DFT results

Within r2SCAN+SOC, electrons in tetragonal ordered BeTe<sub>0.5</sub>S<sub>0.5</sub> in I-42d, No. 122 is found to have a Seebeck coefficient at 900 K and a carrier concentration of 1e+18 cm⁻³ of -614 μV K⁻¹, a Seebeck coefficient at 900 K and a carrier concentration of 1e+19 cm⁻³ of -417 μV K⁻¹, a Seebeck coefficient at 900 K and a carrier concentration of 1e+20 cm⁻³ of -226 μV K⁻¹ and a Seebeck coefficient at 900 K and a carrier concentration of 1e+21 cm⁻³ of -79 μV K⁻¹.
orthorhombic Mg<sub>6</sub>Sn<sub>2</sub>Ge in Immm, No. 71 (at 600 K) was studied in r²SCAN, where its median free path of the heat carriers equals 22 nm, its median group velocity of heat-carrying phonons equals 2.6 km s⁻¹ and its median phonon lifetime (heat-carrying modes) equals 6.8 ps.